Al2AuSrGe (I4mm, no. 107) (on the lattice of SrAuIn2Ge) was studied in DFT (PBEsol), where its mean density of states in a window of roughly ±0.2 eV centred on EF equals 0.290 states/eV per atom.
Pd5PtAs (P4/mmm, no. 123) (+1.5% biaxial strain in the (001) plane) was studied in DFT (PBEsol), where its mean density of states in a window of roughly ±0.2 eV centred on EF equals 0.727 states/eV per atom, its strain energy equals 4.547 meV/atom and its average in-plane stress (tensile positive) equals 3.109 GPa.